{"compound": "4H-SiC", "system": "defect pair of an oxygen atom occupying a carbon lattice site and a phosphorus atom occupying a silicon lattice site (OC–PSi), 4H polytype, charge +1, on the Si site with 4 C at 1.88 to 1.89 Å and the C site with 4 Si at 1.88 to 1.90 Å, atom: P with 3 C at 1.84 to 1.85 Å, part of the defect", "method": "PBEsol ΔSCF on r2SCAN geometries", "remark": "such values missed their lab check, which had only other elements", "core-level P 2p binding-energy shift (relative to P on Si's site at charge +1) [eV]": -1.98}